DFT results

DFT (r2SCAN) run on SrMnSi [P4/nmm], (100) surface, 5.9 Å film (remark: doubtful) finished: E_vac − EF = 2.88 eV
r²SCAN+D4 run on CaC2-type cerium dicarbide, (110) surface plane, 10.5 Å thick finished: E_vac − EF = 2.48 eV [expt.: CeC2 (I4/mmm): work function 2.49 eV]
rMS-RPBEl run on SrAg2InGa [Imm2, #44], (010) surface plane, 6.7 Å thick finished: E_vac − EF = 3.56 eV
mBEEF run on SrCoNi2 [R-3m], (11-20) surface, 6.0 Å film finished: E_vac − EF = 3.42 eV